Simulation summary

ZrNi4Sb (F-43m), -1.2% biaxial strain in the (001) plane / HSE03 / computed electronic band gap: 0.0 eV
hexagonal As1 Au1 O2 Ti4 (No. 187) / DFT-r2SCAN / lattice parameter along the a axis: 3.191 Å / lattice parameter c: 12.07 Å / density: 7.724 g/cc / nearest-neighbor distance averaged over all atoms: 2.264 Å
orthorhombic Co1 Cu4 Pd1 (No. 47) / SevenNet-l3i5 (machine-learned potential) / lowest ω_opt(Γ) (< 0 if imaginary): 63.58 1/cm
tetragonal Ge1 Nb2 (No. 139) / DFT-r2SCAN / bulk modulus B: 180 GPa